First-principles data

Task: estimate the HSEsol result for Rb2AgAs7 [R3].
Answer: total magnetic moment per atom 0.00 Bohr magnetons per atom

Task: estimate the DFT (r2SCAN) result for SrCaHf2O6 [Pmc21, no. 26].
Answer: total magnetic moment per atom 0.00 Bohr magnetons per atom

Task: estimate the DFT (PBE) result for Ca2As [Pnma].
Answer: total magnetic moment per atom 0.32 Bohr magnetons per atom

Task: estimate the DFT (PBE) result for double perovskite Ca3WO6.
Answer: total magnetic moment per atom 0.00 Bohr magnetons per atom

Task: estimate the hybrid DFT (HSE06) result for BaCu2O2 [I41/amd, no. 141].
Answer: total magnetic moment per atom 0.00 Bohr magnetons per atom

Q: What does r²SCAN+D4 give for AsBrCl4 [Pmmn, no. 59]?
A: The total magnetic moment per atom is 0.00 Bohr magnetons per atom.

Task: estimate the DFT (r2SCAN) result for K4MgZnSn2 [Pmma, no. 51].
Answer: total magnetic moment per atom 0.00 Bohr magnetons per atom

Q: What does DFT (r2SCAN) give for LaFeReO6 [C2/c, no. 15]?
A: The total magnetic moment per atom is 0.44 Bohr magnetons per atom.

Q: What does r²SCAN+D4 give for Al(OH)3·H2O [Pc, no. 7]?
A: The total magnetic moment per atom is 0.00 Bohr magnetons per atom.

Task: estimate the DFT (PBE) result for Li5Ga2 [R-3m, no. 166].
Answer: total magnetic moment per atom 0.00 Bohr magnetons per atom

Q: What does DFT (r2SCAN) give for CsKPtP2 [Pmma, no. 51]?
A: The total magnetic moment per atom is 0.00 Bohr magnetons per atom.

Task: estimate the r²SCAN+rVV10 result for ScZr2Br2Cl5 [P1, no. 1].
Answer: total magnetic moment per atom 0.00 Bohr magnetons per atom

Task: estimate the HSEsol result for AgBeSiP5 [I-4, no. 82].
Answer: total magnetic moment per atom 0.00 Bohr magnetons per atom

Q: What does r²SCAN+U give for Cs3Co2O5 [P1, no. 1]?
A: The total magnetic moment per atom is 0.10 Bohr magnetons per atom.

Task: estimate the DFT (r2SCAN) result for Ho2OsGe2 [C2/m, no. 12] (remark: 4f moments left out).
Answer: total magnetic moment per atom 0.00 Bohr magnetons per atom

Q: What does DFT (PBE) give for GdScS3 [Pnma, no. 62]?
A: The total magnetic moment per atom is 0.00 Bohr magnetons per atom.